Calculated properties

## Ge(111), with one H on each top Ge atom, after replacing 4.8 H per nm² by Br, reaction H(surface) + HBr(g) → Br(surface) + H2(g), 1.25 nm² cell
rev-vdW-DF2//r²SCAN+rVV10 results
remark: r2SCAN+rVV10 missed its lab check on metals
mean differential reaction energy over the range from zero to this coverage: -0.88 eV
mean differential reaction energy over the coverage step from 2.4 per nm² to this coverage: -0.80 eV

## clean Ru(0001), band of the bend of CH bonded to two C and two Ru (mixed with the bend of CH bonded to two C and Ru; the higher in wavenumber of 2 such; one mode per cell) at the reacting site before the step C5H5* → C5H4* + H* (earlier: Cp is adsorbed alone), slab model with a cell area of 1.0 nm²
DFT-PBEsol results
remark: not checked against measurements
IR band intensity per simulation cell (electric field along the surface normal): 0.3 km/mol

## amorphous SiO2 with 4.1 OH per nm², C atom (in a molecule with no bond to the surface; bonded to 3 H and O; one of 3 alike) of intact adsorbed Si(nPr)(OMe)3, coverage 0.69 per nm²
HSE06 ΔSCF on r²SCAN+rVV10 geometries results
remark: not checked against measurements; one small patch, and a learned potential made the glass; the surface is metastable, as it has a lower form
core-level C 1s binding-energy shift (relative to C bonded to 3 H and O in gaseous Si(nPr)(OMe)3, a mean over 3 such atoms): -0.04 eV

## a-In-Zn-O (cation ratio In:Zn = 5:1), In atom (neighbours O at 2.10, 2.16, 2.17, 2.19 and 2.63 Å; H at 1.77 Å; nearest metal Zn at 3.24 Å; 1.77 Å from the defect) at interstitial H (charge -1; as H on metal; nearest metals In at 1.8 Å, Zn at 1.9 Å, In at 2.8 Å, Zn at 2.9 Å and In at 2.9 Å)
LAK on r²SCAN geometries results
remark: such values missed their lab check, which had only other elements; a learned potential made the glass; usually not the lowest form at this charge
¹¹⁵In NMR quadrupolar coupling parameter C_Q: -271 MHz
EFG tensor asymmetry: 0.67

## hexagonal vanadium aluminum carbide (No. 194), diffusion of interstitial Mo
PBEsol on r²SCAN geometries results
remark: not checked against measurements
Em in the (001) plane: 0.79 eV
upper bound on the migration barrier for three-dimensional diffusion: 5.53 eV
formation energy of the highest transition state for Mo migration, referenced to bulk Mo: 5.32 eV

## silicon, substitutional Zn impurity paired with F at an interstitial site, lowest formation energy configuration for each q
DFT-HSE06 results
remark: it may have changed its form
ΔEf at -2% biaxial strain in the (001) plane, lowest-energy defect orientation, q = -1, EF = E_VBM: 117 meV

## RhCl(CO)2* + Al* → Rh(CO)2* + AlCl* over Rh(211) at an Al precoverage of 5.6 per nm², periodic surface cell of 1.07 square nanometres
rev-vdW-DF2 results
breaking Rh-Cl bond distance at the TS: 2.62 Å
Cl-Al bond length in the transition state (forming bond): 2.93 Å
modulus of the imaginary harmonic frequency of the transition structure on a rigid slab: 26 cm-1
net adsorbate charge at the transition state from Bader analysis: -0.38 e
zero-point energy contribution to the forward activation barrier: -0.03 eV

## amorphous Ga2O3, O atom (bonded to 3 Ga; 2.90 Å from the defect) at an O vacancy (charge 0; the missing O was bonded to 3 Ga; nearest metals Ga at 1.4 Å, Ga at 1.7 Å, Ga at 2.5 Å, Ga at 3.3 Å and Ga at 3.4 Å)
DFT-r2SCAN results
remark: not checked against measurements; a learned potential made the glass; with the core hole its sign may differ
O 1s binding energy shift without final-state effects, relative to the O average in the defect-free film: 0.37 eV
initial-state O 1s core-level binding energy shift relative to the same atom in the defect-free structure: -0.08 eV

## an O vacancy with added H near the interface of orthorhombic Hf0.5Zr0.5O2(100) on amorphous SiO2, 5.7 Å into the amorphous SiO2 from interface 1
TASK results
remark: one site in one model; the passivant doesn't stay bonded at the defect; includes a wider rearrangement of the stack; the same calculation in HSE06 missed its lab check
ε(+3/+1) − E_VBM (orthorhombic Hf0.5Zr0.5O2): 1.67 eV

## CH3O-covered Al-terminated Ni2Al3(10-11), periodic surface cell of 1.21 square nanometres
rev-vdW-DF2 results
remark: not checked against measurements; the surface itself rearranges; at best metastable in rev-vdW-DF2; may be far too high, as forms that rebuild the surface were set aside
adsorbate formation energy, averaged over all adsorbates at 13.2/nm², with respect to CH4(g), H2O(g) and H2(g): 0.50 eV

## interstitially dissolved fluorine just under the stepped (211) face of iridium, 1.4 F/nm², most stable site at a depth of 2.15–4.3 Å
rev-vdW-DF2 results
remark: metastable, as a structure with a displaced host atom lies over 1 eV lower
greatest distance moved by a host atom: 0.44 Å
host strain energy E_strain: 3.62 eV

## bilayer of GaSe-type GaInSe2 (Se-In-Ga-Se from the bottom) on SnSe2 sliding from AbC AbbA to AbC BccB stacking, atomic planes listed from the bottom, A/B/C for anions, layers strained to share one in-plane unit cell
HSE06-D3(BJ) on r²SCAN+rVV10 geometries results
remark: not checked against measurements
change in the electrostatic potential offset (upper vacuum plateau minus lower): -1.2 mV
switchable 2D polarization (half the absolute change in out-of-plane dipole moment per unit area): 0.005 pC/m

## GaN(0001):OH/H2O (3:1 over the surface Ga atoms), reaction O-H* + ZnEt2 → O-ZnEt* + C2H6 (first ligand exchange), 1.05 nm² simulation cell
ωB97M-V//r²SCAN+rVV10 results
remark: not checked against measurements; the polar slab has an unscreened field
binding energy before reaction (negative if bound): -0.60 eV

## a-In-Zn-O (cation ratio In:Zn = 2:1), O atom (bonded to 1 In and 2 Zn; 3.35 Å from the defect) at an O vacancy holding two H (charge +2; as one H on metal and a hydroxyl; the missing O was bonded to 4 In; nearest metals In at 1.9 Å, In at 2.4 Å, In at 2.5 Å, In at 2.9 Å and Zn at 3.5 Å)
LAK on r²SCAN geometries results
remark: such values missed their lab check; a learned potential made the glass
C_Q(¹⁷O): -1.90 MHz

## α-AlF3(01-12) at its sixfold site, reaction Al* + 3 F* + SiI4(g) → Al vacancy + AlF2I(g) + SiFI3(g) at a top Al atom (originally bonded to 6 F), 1.92 nm² cell
RPBE//r²SCAN+rVV10 results
remark: r2SCAN+rVV10 missed its lab check on which materials etch
overall energy of reaction per atom etched: 3.11 eV

## β-phase Si3N4 (0001) surface with areal densities of 6.0 NH2/nm² and 6.0 NH/nm², band of the scissor of NH2 bonded to Hf (mixed with the scissor of NH2 bonded to Hf and Si; scissor of NH2 bonded to Si; 2 modes per cell) at the reacting site before the step N-HfCl(NH2)2* + NH3 → N-Hf(NH2)3* + HCl (earlier: HfCl4 binds at N-H and loses Cl as HCl, then NH3 replaces the grafted group's Cl with NH2, releasing HCl (twice)), slab model with a cell area of 1.5 nm²
DFT-PBEsol results
remark: such values missed their lab check in r2SCAN+rVV10
intensity-weighted average harmonic wavenumber: 1470 cm-1

## a-In-Zn-O (cation ratio In:Zn = 1:3), O atom (bonded to 3 In and 1 Zn; 2.75 Å from the defect) at interstitial H (charge +1; as a hydroxyl; nearest metals Zn at 2.2 Å, Zn at 2.5 Å, In at 2.7 Å, In at 2.8 Å and Zn at 2.8 Å)
LAK on r²SCAN geometries results
remark: such values missed their lab check; a learned potential made the glass
C_Q(¹⁷O): 2.02 MHz

## the aqueous cleavage of the Ta-O bond of TaO(OH)2-OTaO(OH)2 (a cluster model of Ta2O5) by water, no further explicit waters, etchant at 1 mol/L, hydrolysis
ωB97M-V/C-PCM//B3LYP-D4 results
remark: this method missed its lab check; includes the metal's uptake of water; the metal may hold too few waters; forms with a further bridge, which can be much lower, were left out
G(reactant complex) − G(separated reactants) at 25 °C: -22.7 kJ mol⁻¹
Gibbs energy of the activated complex for tantalum–oxygen bond rupture minus that of the isolated reactants at 25 °C: 32.1 kJ mol⁻¹
G(product complex) − G(separated reactants) at 25 °C: 11.8 kJ mol⁻¹

## rutile TiO2 codoped with 1 Gd_Ti and 1 Ta_Ti per 16 f.u., lowest-energy arrangement identified, zero stress, space group Cm (No. 8), axes of the ideal rutile cell with a ≤ b
PBEsol on r²SCAN+rVV10 geometries results
remark: not checked against measurements; the rutile cell can't hold a distortion that may lower it
mean Born dynamical charge of tantalum in the a direction: 7.40 e
average Ta Born charge Z* parallel to b: 7.40 e
avg. Ta Born effective charge (BEC, cc component): 8.56 e
mean Born dynamical charge of oxygen in the a direction: -3.04 e
average O Born charge Z* parallel to b: -3.04 e
avg. O Born effective charge (BEC, cc component): -3.61 e

## amorphous In-Zn oxide (In:Zn = 1:2), O atom (bonded to 2 In and 2 Zn; 2.83 Å from the defect) (the higher in shift of 2 such) at an O vacancy holding one H (charge -1; as H on metal; the missing O was bonded to 1 In and 3 Zn; nearest metals Zn at 1.9 Å, Zn at 2.1 Å, In at 2.3 Å, Zn at 2.4 Å and Zn at 2.8 Å)
DFT-r2SCAN results
remark: not checked against measurements; a learned potential made the glass; it may ionize in a larger cell; metals trap two of the electrons, and in HSE06 such forms are almost never as stable as charge +1; without the cell's charged background, about 0.2 eV higher per unit of positive charge; with the core hole its sign may differ
O 1s binding energy shift without final-state effects, relative to the O average in the defect-free film: 0.77 eV
initial-state O 1s core-level binding energy shift relative to the same atom in the defect-free structure: 0.15 eV

## Al(C2H5)3 adsorbed on the CO-precovered Al-terminated RuAl(100) surface (7.4 CO/nm²), periodic surface cell of 1.07 square nanometres
rev-vdW-DF2 results
remark: the layer rearranges into a lower form than its reference
longest aluminum-carbon bond length in the adsorbate: 2.04 Å
max. C-C bond length (adsorbate): 1.54 Å

## InAs(110) (clean surface), N atom (in C2H6N; bonded to 2 C, and to In of the surface) of the adsorbed product of the step Hf(NMe2)4 → Hf(NMe2)3* + NMe2*, adsorbed at a surface density of 0.64 × 10¹⁴ per cm²
HSE06 ΔSCF on r²SCAN+rVV10 geometries results
remark: its lab check passed, but had no case like this; the product may have lower forms
N 1s core-level binding energy (CLBE, from the surface's pre-adsorption vacuum level, aligned to one measured peak): 401.56 eV

## Pca2_1 ZrO2 (100) slab in vacuum (6 cation layers), 1 Ba_Zr (top cation layer) + 1 V_O per 1×2 cell, cell area 51 Å², clean slab, polar axis ∥ [001]
one-shot HSE06 on r²SCAN+rVV10 orbitals and geometries results
remark: not checked against measurements; the doped film is only metastable; the k-mesh can miss a band edge
ionization potential (IP) at the face nearest the dopants: 6.61 eV
IE (face away from the dopants): 8.35 eV
electron affinity of the surface near the dopants: 1.79 eV
EA (far face): 3.53 eV
calculated VBM–CBM gap (counting any surface states): 4.8 eV

## cubic zinc-blende AlN with 12.5% of the cations substituted by Be and 12.5% by Hf, no applied stress, one SQS realization with cell contents Al36Be6Hf6N48
DFT (LDA) results
remark: not checked against measurements
energy above the wurtzite phase: 42.5 meV per formula unit